Relaxed structures from a DFT study of O on As's site at the B core of the 30° Shockley partial in BAs (F-43m)

They can include metastable forms and reference structures, such as a clean host or a free molecule. Learned potentials proposed many of the starting structures, and made any amorphous part.

The defect in the dipole's cell (As287B288O, charge +1), relaxed in r2SCAN:
576
Lattice="18.0959 -16.6167 0.8433 17.1672 16.6167 -0.6945 0 0 13.5337" pbc="T T T"
As 10.558 7.95 -0.267
B 12.533 8.636 -0.169
B 24.254 8.637 -0.21
B 14.579 3.103 -0.055
As 14.528 5.176 -0.113
As 20.395 5.177 -0.093
B 16.483 5.865 -0.092
B 22.333 5.874 -0.138
As 16.465 7.938 -0.106
As 22.314 7.936 -0.147
B 18.419 8.626 -0.101
As 12.549 10.721 -0.149
As 18.424 10.698 -0.079
B 14.526 11.402 -0.088
B 20.376 11.386 -0.098
As 18.507 2.412 -0.019
B 20.442 3.108 -0.046
As 14.574 13.479 -0.023
As 20.4 13.459 -0.045
B 16.549 14.177 -0.001
As 16.663 -0.353 0.092
B 12.801 0.328 0.081
B 18.592 0.339 0.07
As 14.821 -3.115 0.208
B 22.66 -2.405 0.226
As 10.906 -0.388 0.154
B 10.939 -2.474 0.261
As 24.72 -5.851 0.383
B 9.049 -5.303 0.406
As 9.051 -3.283 0.4
As 26.692 -3.015 0.421
As 7.086 -5.937 0.5
B 26.691 -5.128 0.472
B 5.174 -2.472 0.607
As 5.223 -0.369 0.738
B 28.712 -2.372 0.771
B 3.339 0.358 0.818
As 34.775 -0.341 0.956
B 32.857 0.359 1.01
As 3.54 2.441 0.994
B 5.549 3.113 1.075
As 28.855 -0.293 1.15
As 5.595 5.191 1.15
B 29.112 3.184 1.291
As 29.133 5.233 1.32
B 7.582 5.855 1.317
B 25.246 5.911 1.443
B 9.572 8.662 1.39
As 9.649 2.362 1.499
As 27.178 2.522 1.484
As 11.567 5.168 1.495
As 23.316 5.193 1.54
As 13.519 7.944 1.539
As 25.232 7.958 1.454
As 21.432 2.42 1.646
B 11.609 3.087 1.566
B 23.357 3.126 1.582
As 17.468 5.174 1.61
B 13.531 5.865 1.558
B 19.414 5.864 1.599
As 19.394 7.933 1.587
B 15.484 8.631 1.582
B 21.341 8.622 1.557
As 15.495 10.708 1.605
As 21.34 10.685 1.575
B 17.458 11.397 1.622
As 8.092 -0.565 1.747
B 21.532 0.349 1.73
As 15.575 2.41 1.664
B 17.518 3.102 1.661
As 17.498 13.473 1.681
B 19.457 14.165 1.674
As 15.789 -14.168 1.842
B 17.746 -13.464 1.824
As 13.749 -0.364 1.81
As 19.601 -0.349 1.765
As 25.398 -0.294 1.752
B 9.904 0.31 1.812
B 15.678 0.338 1.776
As 17.794 -11.395 1.882
B 19.758 -10.709 1.912
B 17.798 -5.18 1.938
As 17.754 -3.111 1.883
B 13.836 -2.437 1.902
B 19.699 -2.42 1.876
B 13.909 -10.7 1.954
As 13.91 -8.639 1.99
As 19.783 -8.635 1.952
B 15.847 -7.929 1.982
B 21.748 -7.945 1.992
As 15.851 -5.871 1.96
As 21.745 -5.868 1.98
B 11.939 -5.21 2.006
B 23.707 -5.17 2.038
As 11.911 -3.144 1.958
As 23.671 -3.091 1.968
B 25.624 -2.356 2.022
As 25.701 -8.661 2.14
B 10.015 -7.98 2.089
As 10.01 -5.932 2.092
B 8.069 -2.571 2.083
As 27.683 -5.854 2.208
B 6.117 -5.254 2.216
B 27.168 0.57 2.17
As 6.128 -3.201 2.251
B 29.669 -5.192 2.375
As 29.709 -3.111 2.447
B 6.343 0.317 2.407
B 31.712 -2.437 2.521
As 2.383 -0.357 2.494
B 0.466 0.353 2.536
As 31.905 -0.352 2.687
B 30.028 0.349 2.77
As 6.553 2.386 2.762
As 30.078 2.452 2.922
B 28.163 5.92 3.034
B 8.577 3.027 3.092
B 26.204 3.285 3.136
As 8.58 5.137 3.055
As 26.201 5.288 3.131
As 10.557 7.951 3.117
B 10.556 5.851 3.15
B 22.338 5.873 3.244
As 22.318 7.936 3.237
B 12.531 8.638 3.216
B 24.263 8.627 3.175
As 12.546 10.724 3.238
As 12.622 2.396 3.309
As 24.323 2.457 3.277
B 14.573 3.099 3.331
B 20.448 3.106 3.336
As 14.525 5.173 3.271
As 20.399 5.176 3.289
B 16.481 5.864 3.292
As 16.464 7.937 3.278
B 18.419 8.627 3.282
As 18.427 10.7 3.303
B 14.522 11.402 3.3
B 20.382 11.387 3.285
As 20.416 13.46 3.337
B 18.613 0.34 3.449
B 24.361 0.367 3.391
As 18.513 2.412 3.364
As 14.566 13.479 3.369
B 16.54 14.172 3.391
As 18.702 -14.175 3.503
B 20.677 -13.475 3.538
As 16.681 -0.354 3.473
As 22.477 -0.337 3.46
B 12.743 0.323 3.491
B 14.846 -13.465 3.564
As 14.877 -11.398 3.621
As 20.734 -11.403 3.605
B 16.828 -10.71 3.587
As 16.845 -8.643 3.649
B 18.796 -7.944 3.638
As 18.787 -5.875 3.634
B 20.741 -5.184 3.65
As 14.829 -3.126 3.596
As 20.697 -3.113 3.593
B 16.762 -2.425 3.563
B 22.643 -2.407 3.613
As 10.809 -0.397 3.561
B 22.711 -10.723 3.672
As 22.738 -8.64 3.698
B 12.939 -7.952 3.696
As 12.93 -5.893 3.683
B 14.867 -5.192 3.655
B 10.927 -2.463 3.653
As 10.999 -8.654 3.752
B 24.711 -7.951 3.795
As 24.718 -5.854 3.763
B 9.027 -5.24 3.799
As 9.014 -3.173 3.794
As 26.705 -3.031 3.798
As 7.087 -5.934 3.886
B 26.693 -5.136 3.851
B 5.205 -2.477 3.988
B 27.229 0.564 3.994
B 28.739 -2.391 4.133
As 5.34 -0.39 4.097
B 3.413 0.345 4.176
As 34.75 -0.351 4.37
As 28.987 -0.319 4.411
B 32.827 0.352 4.423
As 3.557 2.431 4.373
B 5.557 3.105 4.449
As 5.602 5.187 4.528
B 29.13 3.19 4.64
As 27.21 2.512 4.714
As 29.138 5.234 4.692
B 7.585 5.853 4.698
B 9.571 8.663 4.774
As 9.622 2.353 4.889
As 11.56 5.162 4.88
As 23.312 5.194 4.931
B 13.527 5.861 4.942
B 25.241 5.913 4.853
As 13.518 7.941 4.922
As 25.236 7.96 4.857
B 21.339 8.619 4.94
As 25.525 -0.281 5.011
As 15.578 2.408 5.045
As 21.427 2.419 5.038
B 11.596 3.078 4.951
B 17.52 3.101 5.042
B 23.35 3.128 4.973
As 17.469 5.173 4.992
B 19.415 5.863 4.981
As 19.393 7.931 4.969
B 15.484 8.628 4.965
As 15.497 10.704 4.988
As 21.336 10.681 4.961
B 17.46 11.394 5.005
B 15.688 0.335 5.146
B 21.512 0.347 5.139
As 17.503 13.469 5.063
B 19.463 14.165 5.053
As 15.784 -14.175 5.234
B 17.747 -13.48 5.211
As 13.769 -0.375 5.181
As 19.588 -0.352 5.167
As 17.797 -11.417 5.257
B 13.912 -10.701 5.331
B 19.758 -10.714 5.295
As 19.785 -8.64 5.328
As 15.855 -5.894 5.344
B 17.795 -5.189 5.317
As 11.92 -3.153 5.337
As 17.751 -3.12 5.267
As 23.683 -3.081 5.344
B 13.849 -2.456 5.288
B 19.694 -2.424 5.261
B 9.798 0.298 5.25
As 13.92 -8.643 5.37
B 15.864 -7.954 5.353
B 21.749 -7.947 5.372
As 21.746 -5.868 5.358
B 11.953 -5.219 5.385
B 23.711 -5.165 5.417
B 25.648 -2.345 5.385
As 25.7 -8.663 5.52
B 10.023 -7.984 5.459
As 10.019 -5.938 5.457
As 27.679 -5.852 5.593
B 6.111 -5.26 5.603
B 8.043 -2.565 5.55
As 6.114 -3.21 5.651
B 29.662 -5.186 5.764
As 29.696 -3.1 5.843
B 6.232 0.334 5.85
B 31.693 -2.431 5.914
As 8.034 -0.56 5.913
As 2.413 -0.357 5.857
B 0.496 0.356 5.907
As 31.807 -0.339 6.103
B 29.856 0.382 6.192
As 6.529 2.397 6.158
As 30.027 2.461 6.311
As 8.576 5.139 6.441
B 28.159 5.903 6.411
B 8.567 3.033 6.481
B 26.263 3.113 6.507
As 26.23 5.196 6.503
B 10.555 5.851 6.535
As 10.558 7.95 6.499
B 22.332 5.874 6.629
As 22.314 7.936 6.62
B 12.532 8.636 6.598
B 24.255 8.636 6.557
As 12.549 10.721 6.618
B 24.51 0.378 6.738
As 12.63 2.398 6.687
As 18.506 2.409 6.749
As 24.343 2.438 6.652
B 14.578 3.102 6.712
B 20.441 3.106 6.721
As 14.527 5.175 6.654
As 20.394 5.176 6.674
B 16.483 5.864 6.675
As 16.464 7.937 6.662
B 18.419 8.625 6.666
As 18.424 10.697 6.688
B 14.525 11.401 6.68
B 20.376 11.385 6.67
As 14.573 13.477 6.746
As 20.4 13.457 6.724
As 22.557 -0.339 6.82
B 18.59 0.335 6.837
B 16.547 14.173 6.77
As 18.709 -14.168 6.89
B 14.821 -13.474 6.95
B 20.684 -13.477 6.919
B 16.835 -10.734 6.942
B 16.758 -2.437 6.948
As 10.907 -0.39 6.922
As 16.662 -0.362 6.861
B 12.801 0.326 6.85
As 14.865 -11.407 7.002
As 20.739 -11.405 6.984
As 16.85 -8.679 7.026
B 18.792 -7.949 7.009
As 18.789 -5.881 7.011
B 20.744 -5.184 7.029
As 14.836 -3.165 6.995
As 20.703 -3.111 6.972
B 10.94 -2.476 7.029
B 22.657 -2.409 6.991
B 22.716 -10.728 7.053
As 11 -8.659 7.136
As 22.744 -8.644 7.073
B 12.952 -7.966 7.08
As 12.934 -5.909 7.073
As 24.717 -5.853 7.145
B 14.891 -5.262 7.067
B 24.717 -7.949 7.179
B 9.051 -5.304 7.173
B 26.689 -5.129 7.237
As 9.052 -3.284 7.168
As 26.691 -3.017 7.187
As 7.088 -5.938 7.267
B 5.174 -2.473 7.374
B 28.711 -2.373 7.539
As 5.224 -0.37 7.507
B 3.341 0.356 7.589
As 34.773 -0.348 7.73
B 32.857 0.359 7.778
As 3.545 2.439 7.766
B 5.551 3.112 7.845
As 28.854 -0.294 7.918
As 5.598 5.191 7.918
B 29.101 3.175 8.054
As 29.111 5.216 8.078
B 7.583 5.855 8.085
As 27.172 2.514 8.25
B 25.245 5.909 8.208
As 25.235 7.957 8.219
B 9.573 8.662 8.156
As 9.649 2.363 8.266
B 11.609 3.088 8.332
B 23.356 3.124 8.349
As 11.566 5.168 8.262
As 23.316 5.191 8.307
B 13.53 5.865 8.325
As 13.519 7.944 8.306
B 15.484 8.631 8.349
B 21.34 8.621 8.324
As 21.339 10.684 8.342
As 15.575 2.408 8.43
As 21.431 2.418 8.413
B 17.518 3.101 8.427
As 17.468 5.173 8.377
B 19.414 5.863 8.366
As 19.394 7.932 8.353
As 15.495 10.707 8.373
B 17.458 11.396 8.39
B 19.455 14.168 8.441
As 8.093 -0.565 8.514
As 19.598 -0.354 8.531
As 25.396 -0.297 8.519
B 15.678 0.335 8.541
B 21.53 0.345 8.496
As 17.498 13.472 8.45
As 15.789 -14.165 8.611
B 17.742 -13.456 8.598
As 17.785 -11.379 8.638
As 17.751 -3.128 8.647
B 19.695 -2.429 8.64
As 13.75 -0.371 8.575
B 9.904 0.31 8.578
B 13.867 -10.723 8.71
B 19.759 -10.722 8.68
As 19.79 -8.65 8.685
As 21.748 -5.867 8.737
B 17.794 -5.204 8.694
As 11.914 -3.151 8.723
As 23.671 -3.091 8.732
B 13.841 -2.447 8.662
As 13.919 -8.677 8.761
B 10.02 -7.984 8.847
B 21.778 -7.94 8.758
As 15.895 -6.016 8.785
B 11.946 -5.218 8.764
B 23.712 -5.17 8.803
B 8.068 -2.571 8.848
B 25.624 -2.358 8.788
As 25.702 -8.661 8.904
B 15.965 -8.244 8.893
As 10.014 -5.935 8.857
B 27.165 0.566 8.938
As 27.683 -5.853 8.974
B 6.116 -5.254 8.982
As 6.127 -3.201 9.018
B 29.669 -5.191 9.142
As 29.709 -3.11 9.214
B 6.345 0.317 9.175
B 31.712 -2.435 9.289
As 2.38 -0.352 9.263
B 0.462 0.365 9.309
As 31.905 -0.347 9.455
B 30.028 0.355 9.537
As 6.555 2.386 9.53
As 30.079 2.461 9.686
As 8.581 5.137 9.823
B 28.158 5.916 9.798
B 8.578 3.027 9.86
B 26.203 3.283 9.903
As 26.198 5.286 9.898
B 10.557 5.852 9.917
As 10.558 7.951 9.884
B 24.262 8.626 9.939
O 16.617 -8.971 9.989
As 24.321 2.455 10.045
As 14.525 5.174 10.037
B 22.339 5.872 10.011
As 16.464 7.937 10.044
As 22.317 7.935 10.002
B 12.531 8.639 9.983
B 18.42 8.626 10.049
As 12.546 10.725 10.005
As 12.621 2.397 10.073
As 18.513 2.411 10.13
B 14.573 3.099 10.097
B 20.448 3.105 10.103
As 20.399 5.175 10.056
B 16.481 5.864 10.059
As 18.427 10.7 10.07
B 14.522 11.403 10.067
B 20.381 11.389 10.052
As 14.566 13.48 10.136
As 20.414 13.464 10.104
B 16.735 -10.422 10.207
As 16.681 -0.357 10.238
As 22.475 -0.338 10.227
B 18.613 0.338 10.215
B 24.362 0.365 10.158
B 16.539 14.176 10.158
As 18.694 -14.154 10.274
B 20.674 -13.471 10.307
B 14.847 -13.445 10.327
B 16.762 -2.431 10.324
As 10.809 -0.397 10.326
B 12.741 0.326 10.251
As 14.861 -11.37 10.369
As 20.733 -11.399 10.373
B 22.712 -10.723 10.44
B 12.933 -7.954 10.444
B 19.134 -7.829 10.397
As 12.927 -5.898 10.445
As 18.78 -5.853 10.398
B 14.869 -5.21 10.398
B 20.776 -5.182 10.42
As 14.83 -3.136 10.352
As 20.697 -3.108 10.359
B 10.925 -2.463 10.414
B 22.65 -2.409 10.38
As 10.994 -8.658 10.516
As 22.748 -8.64 10.466
As 24.72 -5.853 10.53
B 24.721 -7.949 10.564
B 9.025 -5.24 10.561
B 26.696 -5.135 10.619
As 9.013 -3.173 10.559
As 26.706 -3.029 10.564
As 7.086 -5.934 10.651
B 5.204 -2.476 10.755
B 27.23 0.565 10.761
B 28.74 -2.388 10.9
As 5.34 -0.389 10.864
B 3.413 0.349 10.942
As 34.747 -0.343 11.136
As 3.557 2.435 11.139
As 28.989 -0.315 11.178
B 32.829 0.367 11.188
B 5.557 3.107 11.216
As 5.601 5.189 11.297
B 29.132 3.194 11.407
As 27.211 2.514 11.48
As 29.134 5.238 11.46
B 7.586 5.854 11.466
B 9.573 8.663 11.542
As 11.561 5.163 11.647
B 25.244 5.913 11.622
As 25.231 7.96 11.622
As 9.623 2.353 11.656
B 11.596 3.079 11.717
B 23.351 3.128 11.74
As 23.313 5.194 11.699
B 13.528 5.861 11.708
B 19.415 5.863 11.747
As 13.518 7.941 11.689
As 19.393 7.931 11.736
B 15.484 8.628 11.731
B 21.339 8.619 11.706
As 21.336 10.681 11.727
As 25.526 -0.279 11.779
As 15.578 2.409 11.81
As 21.428 2.42 11.805
B 17.52 3.102 11.809
As 17.469 5.173 11.759
As 15.498 10.705 11.754
B 17.46 11.395 11.771
As 17.503 13.471 11.828
B 19.46 14.171 11.819
B 17.72 -13.393 11.948
As 13.766 -0.366 11.938
As 19.589 -0.349 11.934
B 15.688 0.337 11.91
B 21.513 0.347 11.906
As 15.781 -14.151 11.994
As 17.749 -11.265 11.966
As 17.753 -3.111 12.033
B 13.842 -2.441 12.036
B 19.697 -2.422 12.03
B 9.798 0.298 12.016
B 13.911 -10.703 12.099
B 19.75 -10.699 12.056
As 13.882 -8.645 12.131
As 19.799 -8.634 12.12
B 21.785 -7.929 12.146
As 21.758 -5.858 12.134
As 15.855 -5.848 12.095
B 11.943 -5.214 12.141
B 17.809 -5.184 12.1
As 11.915 -3.148 12.098
As 23.687 -3.077 12.113
B 10.016 -7.984 12.221
As 10.012 -5.936 12.22
B 23.724 -5.159 12.188
B 25.652 -2.342 12.152
As 25.703 -8.662 12.29
B 8.042 -2.565 12.316
B 15.686 -7.819 12.402
As 27.68 -5.851 12.361
B 6.111 -5.26 12.369
As 6.114 -3.21 12.417
B 29.663 -5.184 12.531
As 29.697 -3.098 12.61
As 2.407 -0.346 12.621
B 6.232 0.335 12.616
B 31.694 -2.427 12.679
As 8.034 -0.56 12.679
B 0.489 0.38 12.659
As 31.809 -0.333 12.868
As 6.529 2.397 12.924
B 29.858 0.386 12.96
As 30.03 2.468 13.078
B 8.568 3.033 13.247
As 8.576 5.139 13.209
B 28.166 5.907 13.184
B 26.266 3.115 13.275
As 26.234 5.198 13.274
B 10.555 5.851 13.301
As 24.346 2.44 13.42
B 24.512 0.381 13.506
As 12.63 2.399 13.453
As 18.695 -14.128 13.63
As 22.559 -0.336 13.588
B 14.823 -13.465 13.718
B 20.679 -13.467 13.679
As 20.73 -11.396 13.749
B 16.817 -10.701 13.735
As 20.707 -3.103 13.742
B 16.758 -2.426 13.714
As 14.866 -11.395 13.772
B 22.711 -10.724 13.82
As 16.856 -8.64 13.807
B 18.802 -7.921 13.793
As 12.914 -5.887 13.834
As 18.796 -5.861 13.791
B 14.849 -5.184 13.82
B 20.753 -5.175 13.803
As 10.98 -8.655 13.903
As 22.746 -8.641 13.856
B 12.916 -7.944 13.865
B 24.718 -7.948 13.947
